Al7P6As (Imm2), neutral P vacancy (site 1 of 3), 28-atom cell, from the pure elements by HSE06 (remark: doubtful: it includes the strain energy of another functional's geometry) -> E_form 4.50 eV
PtPd12Bi3 (#123), point defect Pt_Pd^× (site 3 of 5), 32-atom supercell, elemental reference states by SevenNet-l3i5 (machine-learned potential) -> E_form 0.31 eV
Sr3Ca3As4P2 (#189), point defect As_P^×, 36-atom supercell, elemental reference states by HSE06 (remark: doubtful: it includes the strain energy of another functional's geometry) -> E_form -0.12 eV
YNbSn (#129), point defect v_Sn^×, 24-atom supercell, elemental reference states by r2SCAN -> E_form 3.84 eV
SrSb2Se4 (#43), point defect Sb_Sr^×, 28-atom supercell, elemental reference states by HSE06 (remark: doubtful: it includes the strain energy of another functional's geometry) -> E_form 4.92 eV
TaNbC2 (#10), point defect v_Ta^× (site 1 of 2), 24-atom supercell, elemental reference states by PET-OMat-S (machine-learned potential) -> E_form 4.19 eV
TaSiTe (#129), point defect Si_Ta^×, 24-atom supercell, elemental reference states by HSE06 (remark: doubtful: it includes the strain energy of another functional's geometry) -> E_form 3.27 eV
kononovite (NaMgSO4F), point defect v_O^× (site 1 of 2), 32-atom supercell, elemental reference states by LAK (remark: doubtful: it includes the strain energy of another functional's geometry) -> E_form 3.38 eV
Al3N2P (#8), point defect P_Al^× (site 5 of 6), 36-atom supercell, elemental reference states by LDA -> E_form 3.24 eV
V3W (#225), point defect Va_W^×, 32-site supercell, μ_W at the W-rich limit by BEEF-vdW (remark: doubtful: it includes the strain energy of another functional's geometry) -> E_form 3.06 eV
MgZn3S2Se2 (Pm), neutral S vacancy (next to 4 Zn), 32-atom cell, from the pure elements by PBEsol -> E_form 3.80 eV
TiSn2PtSe8 (#10), point defect Pt_Se^× (next to 2 Sn and 1 Ti), 24-atom supercell, elemental reference states by rev-vdW-DF2 (remark: doubtful: it includes the strain energy of another functional's geometry) -> E_form 0.81 eV
Cu4SnSb (F-43m), neutral Sn-on-Sb antisite, 24-atom cell, from the pure elements by PBEsol -> E_form -0.33 eV
MnRh4NiGa2 (#123), point defect v_Ga^× (site 1 of 2), 32-atom supercell, elemental reference states by BEEF-vdW (remark: doubtful: it includes the strain energy of another functional's geometry) -> E_form 2.95 eV
TiMn4Sn (#216), point defect Sn_Ti^×, 24-atom supercell, elemental reference states by PBEsol -> E_form 2.89 eV
In2Ga4P3Sb3 (#156), point defect v_In^× (next to 3 P and 1 Sb), 48-atom supercell, elemental reference states by MS-B86bl (remark: doubtful: it includes the strain energy of another functional's geometry) -> E_form 2.81 eV
TiNbZn4 (#216), point defect B_i^×, 24-atom supercell, elemental reference states by HSE06 (remark: doubtful: it includes the strain energy of another functional's geometry) -> E_form 1.08 eV
ZrVAt6 (#162), point defect Zr_i^×, 24-atom supercell, elemental reference states by rev-vdW-DF2 -> E_form 0.80 eV
TiCrAl6 (#123), point defect Al_Ti^×, 32-atom supercell, elemental reference states by PET-OMat-S (machine-learned potential) -> E_form 2.42 eV
AgCuF6 (#149), point defect Ag_i^×, 24-atom supercell, elemental reference states by N12 (remark: doubtful: it includes the strain energy of another functional's geometry) -> E_form -1.03 eV
BaP2O4H4 (#68), point defect Cu_i^×, 44-atom supercell, elemental reference states by HSE06+D3(BJ) (remark: doubtful: it includes the strain energy of another functional's geometry) -> E_form 3.82 eV
Ba2AuInO4 (#123), point defect v_Au^×, 32-atom supercell, elemental reference states by r2SCAN -> E_form 2.10 eV
VNi2Si3 (P-4m2), neutral C interstitial, 24-atom cell, from the pure elements by LDA (remark: doubtful: it includes the strain energy of another functional's geometry) -> E_form 1.40 eV
ZrTaC2 (#156), point defect v_Zr^× (site 2 of 3), 36-atom supercell, elemental reference states by r2SCAN+SOC -> E_form 7.53 eV